DFT results

Crystal	Functional	Shortest Os-Os distance [Å]
[1-210] symmetric tilt grain boundary with boundary plane (10-16) in hcp Os	r2SCAN meta-GGA	2.58